Calculated properties

With BEEF-vdW on rev-vdW-DF2 geometries, we obtain for an ordered monolayer of the phosphonic acid C2H7O3P (R-PO(OH)2 → RPO3H* + ½ H2, R = ethyl) on pristine (0001) facet of Co (4.76 × 10¹⁴ molecules/cm², 1 per cell) (remark: not checked against measurements; uncertain by about 0.2 μB) an adsorbate-induced shift in the spin moment of the FM slab of 0.0 μB per molecule.